Calculated properties

According to DFT (r2SCAN), the Ti-substituted Σ5 (310)[001] STGB (Al site) of CsCl-type NiAl (solute coverage of 1.29 nm⁻²) has a minimum Ti-Ni distance of 2.43 Å, a minimum Ti-Al distance of 2.84 Å and a normal expansion relative to the clean grain boundary of 0.01 Å.